{"formula": "Sc16PtCu32Ga15", "sg": "Im-3m", "xc": "DFT-r2SCAN", "net magnetic moment μ [Bohr magnetons per atom]": 0.00}
{"formula": "Sn8Ge(SCN)7NSF8", "sg": "Cm", "xc": "HSE06+D3", "net magnetic moment μ [Bohr magnetons per atom]": 0.00}
{"formula": "Li2B", "sg": "Cmcm", "xc": "DFT-r2SCAN", "net magnetic moment μ [Bohr magnetons per atom]": 0.00}
{"formula": "(11-24)-oriented LaCuSi surface", "sg": "P6_3/mmc", "xc": "DFT-r2SCAN", "work function φ [eV]": 3.22}
{"formula": "ordered W0.75Mo0.25Se2", "sg": "P-6m2", "case": "Sb on the Se site", "xc": "a hydrogen-like model (on r²SCAN+rVV10's band mass)", "remark": "a hydrogen-like estimate", "acceptor ionisation energy (EA − EV) [eV]": 0.10, "deepest defect transition level, from the nearer of the VBM and CBM [eV]": 0.10}
{"formula": "V8Tc", "sg": "R-3", "xc": "DFT-r2SCAN", "enthalpy of formation [eV per atom]": -0.14}
{"formula": "Sr16LuRh7Ta8O48", "sg": "I4/m", "xc": "r²SCANh", "net magnetic moment μ [Bohr magnetons per atom]": 0.00}
{"formula": "(2 1 1)-oriented beta1-trinickel silicide surface", "case": "ISPIN = 1", "xc": "DFT-r2SCAN", "work function φ [eV]": 4.80}